DFT results

[LAK on r²SCAN geometries] a-InGaZnO₄ at a low density of 4.75 g/cm³, O atom (neighbours Ga at 1.84 Å (which has 3 O), Zn at 1.87 Å (4 O), Zn at 1.92 Å (4 O); 2.97 Å from the defect) at an O vacancy holding one H (charge -1; as H on metal; the missing O was bonded to 1 Ga and 3 Zn; nearest metals Ga at 1.7 Å, Zn at 1.8 Å, Zn at 2.1 Å, Ga at 3.7 Å and In at 3.7 Å) (remark: such values missed their lab check; a learned potential made the glass; it may ionize in a larger cell; metals trap two of the electrons, and in HSE06 such forms are almost never as stable as charge +1): C_Q (e²qQ/h) of ¹⁷O = 4.56 MHz, EFG asymmetry parameter η = 0.38
[r2SCAN meta-GGA] In₂O₃ in the amorphous state, O atom (bonded to 3 In at 2.06 to 2.12 Å), pristine structure from quench run 3 (remark: such values missed their lab check; a learned potential made the glass): C_Q (e²qQ/h) of ¹⁷O = 3.61 MHz, EFG asymmetry parameter η = 0.34
[HSE06 on r²SCAN geometries] amorphous In-Zn oxide (In:Zn = 2:1), O atom (bonded to 2 In and 1 Zn; 2.04 Å from the defect) at an O vacancy holding two H (charge +2; as one H on metal and a hydroxyl; the missing O was bonded to 4 In; nearest metals In at 2.1 Å, In at 2.2 Å, In at 2.7 Å, In at 3.1 Å and In at 3.5 Å) (remark: such values missed their lab check; a learned potential made the glass; the sign means little, as η is near 1): C_Q (e²qQ/h) of ¹⁷O = 4.63 MHz
[r2SCAN meta-GGA] a-In–Ga–Zn–O with cation ratio In:Ga:Zn = 3:2:1, O atom (bonded to 2 In and 2 Ga; to 2 In and 1 Ga without the defect; 3.14 Å from the defect) at an O vacancy holding one H (charge -1; as H on metal; the missing O was bonded to 2 In, 1 Ga and 1 Zn; nearest metals Ga at 2.1 Å, In at 2.1 Å, Zn at 2.4 Å, In at 2.5 Å and In at 3.6 Å) (remark: such values missed their lab check; a learned potential made the glass; metals trap two of the electrons, and in HSE06 such forms are almost never as stable as charge +1; includes a lasting rearrangement of the glass): C_Q (e²qQ/h) of ¹⁷O = 3.38 MHz, EFG asymmetry parameter η = 0.70
[r2SCAN meta-GGA] a-In–Ga–Zn–O with cation ratio In:Ga:Zn = 3:1:2, O atom (bonded to 2 In and 1 Zn; 3.58 Å from the defect) at interstitial H (charge +1; as a hydroxyl; nearest metals Zn at 2.4 Å, In at 2.7 Å, In at 2.7 Å, In at 2.7 Å and Ga at 3.4 Å) (remark: such values missed their lab check; a learned potential made the glass): C_Q (e²qQ/h) of ¹⁷O = 3.31 MHz, EFG asymmetry parameter η = 0.63
[r2SCAN meta-GGA] amorphous Ga-Zn-O with Ga:Zn = 1:2, O atom (bonded to 1 Ga and 2 Zn; to 1 Ga and 3 Zn without the defect; 1.64 Å from the defect) at interstitial H (charge -1; as a hydroxyl; nearest metals Ga at 2.3 Å, Ga at 2.5 Å, Ga at 2.6 Å, Zn at 3.1 Å and Zn at 3.1 Å) (remark: such values missed their lab check; a learned potential made the glass; metals trap two of the electrons, and in HSE06 such forms are almost never as stable as charge +1): C_Q (e²qQ/h) of ¹⁷O = 3.25 MHz, EFG asymmetry parameter η = 0.65
[HSE06 on r²SCAN geometries] a-In–Ga–Zn–O with cation ratio In:Ga:Zn = 4:1:1, O atom (bonded to 3 In and 1 Ga; to 2 In and 1 Ga without the defect; 3.09 Å from the defect) at interstitial H (charge +1; as a hydroxyl; nearest metals Zn at 2.3 Å, In at 2.6 Å, Ga at 2.7 Å, In at 2.7 Å and In at 2.9 Å) (remark: such values missed their lab check; a learned potential made the glass; includes a lasting rearrangement of the glass): C_Q (e²qQ/h) of ¹⁷O = 3.43 MHz
[HSE06 on r²SCAN geometries] amorphous In-Ga-Zn oxide (In:Ga:Zn = 1:3:6), O atom (of a hydroxyl; neighbours Zn at 2.02 Å (which has 5 O), Zn at 2.08 Å (4 O), In at 2.41 Å (3 O); H at 0.976 Å; 0.98 Å from the defect) at interstitial H (charge -1; as a hydroxyl; nearest metals Zn at 2.4 Å, Zn at 2.4 Å, In at 2.6 Å, Zn at 2.7 Å and Zn at 2.7 Å) (remark: such values missed their lab check; a learned potential made the glass; metals trap two of the electrons, and in HSE06 such forms are almost never as stable as charge +1): C_Q (e²qQ/h) of ¹⁷O = -5.99 MHz, EFG asymmetry parameter η = 0.27
[HSE06 on r²SCAN geometries] amorphous In-Ga-Zn oxide (In:Ga:Zn = 1:4:1), O atom (bonded to 3 Ga; 2.75 Å from the defect) at an O vacancy (charge +2; the missing O was bonded to 1 In and 2 Ga; nearest metals Ga at 2.1 Å, Ga at 2.3 Å, Ga at 2.5 Å, In at 2.9 Å and Ga at 2.9 Å) (remark: such values missed their lab check; a learned potential made the glass): C_Q (e²qQ/h) of ¹⁷O = 5.85 MHz
[r²SCAN with semicore states] amorphous In-Ga-Zn oxide (In:Ga:Zn = 2:2:1), O atom (bonded to 1 In and 2 Ga at 1.90 to 2.06 Å), defect-free, quenched sample 3 (remark: such values missed their lab check; a learned potential made the glass): C_Q (e²qQ/h) of ¹⁷O = 5.61 MHz
[LAK on r²SCAN geometries] amorphous In-Ga-Zn oxide (In:Ga:Zn = 1:2:1), O atom (bonded to 2 In and 1 Ga; 2.77 Å from the defect) at an O vacancy holding one H (charge +1; as H on metal; the missing O was bonded to 1 In and 2 Ga; nearest metals Ga at 1.8 Å, In at 1.9 Å, Ga at 2.2 Å, Ga at 3.6 Å and Ga at 3.7 Å) (remark: such values missed their lab check; a learned potential made the glass; includes a lasting rearrangement of the glass): C_Q (e²qQ/h) of ¹⁷O = 4.75 MHz
[r²SCAN with semicore states] Ga₂O₃ in the amorphous state, O atom (bonded to 3 Ga at 1.81 to 1.92 Å), pristine structure from quench run 3 (remark: such values missed their lab check; a learned potential made the glass): C_Q (e²qQ/h) of ¹⁷O = 4.39 MHz
[r2SCAN meta-GGA] amorphous In-Zn-O with In:Zn = 1:3, O atom (bonded to 1 In and 3 Zn; 3.86 Å from the defect) at interstitial H (charge +1; as a hydroxyl; nearest metals Zn at 2.5 Å, Zn at 2.5 Å, Zn at 2.5 Å, Zn at 2.6 Å and Zn at 2.7 Å) (remark: such values missed their lab check; a learned potential made the glass): C_Q (e²qQ/h) of ¹⁷O = -1.60 MHz, EFG asymmetry parameter η = 0.88
[r2SCAN meta-GGA] amorphous In-Ga-Zn oxide (In:Ga:Zn = 2:1:1), O atom (bonded to 3 In and 1 Ga; 2.81 Å from the defect) at an O vacancy holding one H (charge -1; as H on metal; the missing O was bonded to 2 In and 2 Zn; nearest metals Zn at 1.5 Å, In at 2.1 Å, In at 2.2 Å, Zn at 2.4 Å and In at 3.4 Å) (remark: such values missed their lab check; a learned potential made the glass; it may ionize in a larger cell; metals trap two of the electrons, and in HSE06 such forms are almost never as stable as charge +1): C_Q (e²qQ/h) of ¹⁷O = -3.69 MHz, EFG asymmetry parameter η = 0.47
[HSE06 on r²SCAN geometries] a-In–Ga–Zn–O with cation ratio In:Ga:Zn = 2:1:2, O atom (of a hydroxyl; neighbours Zn at 2.10 Å (which has 4 O), In at 2.19 Å (6 O), In at 2.19 Å (5 O); H at 0.995 Å; 0.99 Å from the defect) at interstitial H (charge -1; as a hydroxyl; nearest metals In at 2.6 Å, Zn at 2.7 Å, In at 2.7 Å, In at 2.7 Å and In at 2.8 Å) (remark: such values missed their lab check; a learned potential made the glass; it may ionize in a larger cell; metals trap two of the electrons, and in HSE06 such forms are almost never as stable as charge +1; includes a lasting rearrangement of the glass): C_Q (e²qQ/h) of ¹⁷O = -4.61 MHz, EFG asymmetry parameter η = 0.80
[HSE06 on r²SCAN geometries] amorphous In-Ga-Zn oxide (In:Ga:Zn = 5:1:6), O atom (bonded to 2 In and 2 Zn; 3.73 Å from the defect) at interstitial H (charge +1; as a hydroxyl; nearest metals Zn at 2.4 Å, Zn at 2.4 Å, In at 2.5 Å, Zn at 2.8 Å and In at 2.9 Å) (remark: such values missed their lab check; a learned potential made the glass): C_Q (e²qQ/h) of ¹⁷O = 3.20 MHz
[r2SCAN meta-GGA] amorphous In-Zn-O with In:Zn = 1:1, O atom (bonded to 2 In and 3 Zn; 3.04 Å from the defect) at an O vacancy holding two H (charge 0; as two H on metals; the missing O was bonded to 2 In and 1 Zn; nearest metals Zn at 1.9 Å, In at 2.0 Å, In at 2.1 Å, In at 3.1 Å and In at 3.4 Å) (remark: such values missed their lab check; a learned potential made the glass; includes a lasting rearrangement of the glass): C_Q (e²qQ/h) of ¹⁷O = 1.34 MHz, EFG asymmetry parameter η = 0.42
[LAK on r²SCAN geometries] amorphous Ga-Zn oxide (Ga:Zn = 2:1), O atom (bonded to 3 Ga; 2.86 Å from the defect) at an O vacancy holding one H (charge -1; as H on metal; the missing O was bonded to 3 Ga; nearest metals Ga at 1.4 Å, Ga at 1.6 Å, Ga at 2.2 Å, Ga at 3.4 Å and Zn at 3.4 Å) (remark: such values missed their lab check; a learned potential made the glass; metals trap two of the electrons, and in HSE06 such forms are almost never as stable as charge +1): C_Q (e²qQ/h) of ¹⁷O = 5.06 MHz
[r2SCAN meta-GGA] a-In–Ga–Zn–O with cation ratio In:Ga:Zn = 10:1:1, O atom (bonded to 4 In; 3.07 Å from the defect) at interstitial H (charge -1; as H on metal; nearest metals In at 1.9 Å, In at 2.2 Å, In at 2.5 Å, In at 3.4 Å and In at 3.6 Å) (remark: such values missed their lab check; a learned potential made the glass; usually not the lowest form at this charge; includes a lasting rearrangement of the glass; the sign means little, as η is near 1): C_Q (e²qQ/h) of ¹⁷O = -2.09 MHz, EFG asymmetry parameter η = 0.95
[LAK on r²SCAN geometries] a-In–Ga–Zn–O with cation ratio In:Ga:Zn = 1:1:2, O atom (bonded to 1 In and 3 Zn; 3.71 Å from the defect) at an O vacancy holding one H (charge +1; as H on metal; the missing O was bonded to 1 In and 3 Zn; nearest metals Zn at 1.8 Å, In at 2.1 Å, Zn at 2.3 Å, Zn at 2.5 Å and Zn at 3.6 Å) (remark: such values missed their lab check; a learned potential made the glass): C_Q (e²qQ/h) of ¹⁷O = 2.75 MHz